Calculated properties

[r2SCAN+D3(BJ)] PtSSe [P-3m1], 2D slab, 1L (remark: doubtful): electron affinity χ = 4.1 eV